{"formula": "amorphous HfO2 with 6.7 OH per nm²", "case": "(cyclopentadienyl)trimethoxohafnium adsorbed on a full inhibitor layer of acetic acid (bound by AcOH + OH* → C2H3O2* + H2O; 6.7 per nm²), less one molecule per cell,, 1.19 nm² cell", "xc": "transition-state theory on HSE06-D3(BJ)//r2SCAN+rVV10", "remark": "not checked against measurements; one patch of a glass that a learned potential made; with estimated vibrations", "Arrhenius activation energy of molecular desorption (250 °C) [eV]": 0.72, "log10 of the rate constant of molecular desorption in s⁻¹ (150 °C)": 9.7, "log10 of the rate constant of molecular desorption in s⁻¹ (250 °C)": 11.4, "log10 of the rate constant of molecular desorption in s⁻¹ (350 °C)": 12.5}